Computed values

Formula & Symmetry & Theory & Enthalpy of formation [eV atom⁻¹] \\
\hline
TiTa2VC3 & R3m & DFT (PBEsol) & -0.7 \\
CuInS$_{4}$Sn & I$\bar{4}$, tetragonal & DFT-LDA & -0.5 \\